DFT results

Q: What does r²SCAN give for Zr2MoHfSi4 (space group Pm)?
A: The ρ is 7.167 g/cm3, the mean NN distance is 2.547 Å, the lattice parameter a is 5.185 Å, the b lattice parameter is 3.762 Å, the unit-cell edge length c is 6.764 Å and the conventional unit-cell parameter β is 91.44 degrees.

Task: estimate the r²SCAN result for V2OF5 (space group P3_2).
Answer: magnetic moment per atom 0.4 Bohr magnetons per atom

Q: What does GGA-PBE give for ordered Cs0.5Rb0.5 (space group P4/mmm) (-3.6% biaxial strain parallel to (001), zero out-of-plane strain) (remark: without LO-TO splitting)?
A: The ω_max(Γ) is 48 cm⁻¹.

Q: What does HSE06@PBE give for an atomically thin sheet of Zn2PBr (uniaxial strain of -0.75% parallel to the shortest primitive vector) (remark: doubtful)?
A: The electron affinity χ is 3.6 eV.